Calculated properties

When La3Pd2B2N3 (I4/mmm) is calculated with r²SCAN, the interband contribution to ε2 at 3 eV is 6.5 and the interband contribution to ε2 at 5 eV is 5.4. We ran r²SCAN+rVV10 on BaZrSeS2 (P4/mmm) and found that its electric field gradient Vzz at Ba is 1.24 ×10²¹ V/m², its barium electric field gradient (EFG) asymmetry parameter is 0.00, its absolute value of the nuclear quadrupole coupling constant of barium is 7.08 MHz, its highest NQR transition frequency for Ba is 3.54 MHz, its electric field gradient Vzz at Zr is 5.19 ×10²¹ V/m² and its zirconium electric field gradient (EFG) asymmetry parameter is 0.00.